Computed values

[MACE-MPA-0 (machine-learned potential)] Ag5Sn [R32]: C44 = 18.45 GPa, Hill-averaged Poisson ratio = 0.366, speed of sound (longitudinal, polycrystalline) = 3.057 km s⁻¹, vt (polycrystal) = 1.407 km s⁻¹, Debye temperature ΘD from the average sound velocity = 177.0 K
[PET-MAD-S 1.6 (machine-learned potential)] BaAu₃Si [#107]: C44 = 25.16 GPa, Hill-averaged Poisson ratio = 0.357, speed of sound (longitudinal, polycrystalline) = 3.117 km s⁻¹, vt (polycrystal) = 1.471 km s⁻¹, Debye temperature ΘD from the average sound velocity = 173.9 K
[PET-OMat-S (machine-learned potential)] CoCu₈ [#139]: C44 = 82.42 GPa, Hill-averaged Poisson ratio = 0.339, speed of sound (longitudinal, polycrystalline) = 4.930 km s⁻¹, vt (polycrystal) = 2.433 km s⁻¹, Debye temperature ΘD from the average sound velocity = 358.3 K
[SevenNet-l3i5 (machine-learned potential)] Cd₃Be₂SSe₄ [#160]: C44 = 12.77 GPa, Hill-averaged Poisson ratio = 0.359, speed of sound (longitudinal, polycrystalline) = 3.747 km s⁻¹, vt (polycrystal) = 1.756 km s⁻¹, Debye temperature ΘD from the average sound velocity = 203.9 K
[PET-OMAD-S (machine-learned potential)] Ti₂NbMoN₄ [#187]: C44 = 167.5 GPa, Hill-averaged Poisson ratio = 0.251, speed of sound (longitudinal, polycrystalline) = 8.569 km s⁻¹, vt (polycrystal) = 4.939 km s⁻¹, Debye temperature ΘD from the average sound velocity = 761.3 K
[PET-OMat-S (machine-learned potential)] BaPt₃Ge₂ [#191] (remark: doubtful: it relaxed to a cell whose proportions differ from the given one's by over 8%): C44 = 23.56 GPa, Hill-averaged Poisson ratio = 0.369, speed of sound (longitudinal, polycrystalline) = 3.519 km s⁻¹, vt (polycrystal) = 1.602 km s⁻¹, Debye temperature ΘD from the average sound velocity = 197.9 K
[MACE-MPA-0+D3(BJ) (machine-learned potential)] Zn5OSe4 [I-4m2]: C44 = 36.54 GPa, Hill-averaged Poisson ratio = 0.342, speed of sound (longitudinal, polycrystalline) = 4.380 km s⁻¹, vt (polycrystal) = 2.148 km s⁻¹, Debye temperature ΘD from the average sound velocity = 264.0 K
[PET-OMAD-S (machine-learned potential)] chalcopyrite CuGaSe₂, at 1 GPa: C44 = 38.37 GPa, Hill-averaged Poisson ratio = 0.332, speed of sound (longitudinal, polycrystalline) = 4.356 km s⁻¹, vt (polycrystal) = 2.184 km s⁻¹, Debye temperature ΘD from the average sound velocity = 263.6 K [measured: CuGaSe2 (chalcopyrite, I-42d) at ambient pressure: Debye temperature 275 K]
[MACE-MPA-0 (machine-learned potential)] SrMgSbH [#156]: C44 = 31.03 GPa, Hill-averaged Poisson ratio = 0.208, speed of sound (longitudinal, polycrystalline) = 3.608 km s⁻¹, vt (polycrystal) = 2.190 km s⁻¹, Debye temperature ΘD from the average sound velocity = 252.8 K
[PET-OMat-S (machine-learned potential)] ordered Zr₀.₅Ti₀.₅Fe [#123]: C44 = 58.15 GPa, Hill-averaged Poisson ratio = 0.303, speed of sound (longitudinal, polycrystalline) = 5.971 km s⁻¹, vt (polycrystal) = 3.176 km s⁻¹, Debye temperature ΘD from the average sound velocity = 434.4 K
[DFT-PBEsol] NaTlSe₂ [#160]: C44 = 10.80 GPa, Hill-averaged Poisson ratio = 0.334, speed of sound (longitudinal, polycrystalline) = 2.962 km s⁻¹, vt (polycrystal) = 1.478 km s⁻¹, Debye temperature ΘD from the average sound velocity = 168.0 K
[MACE-MPA-0 (machine-learned potential)] Rh2ZnMg [P4/mmm]: C44 = 85.34 GPa, Hill-averaged Poisson ratio = 0.274, speed of sound (longitudinal, polycrystalline) = 5.072 km s⁻¹, vt (polycrystal) = 2.831 km s⁻¹, Debye temperature ΘD from the average sound velocity = 383.6 K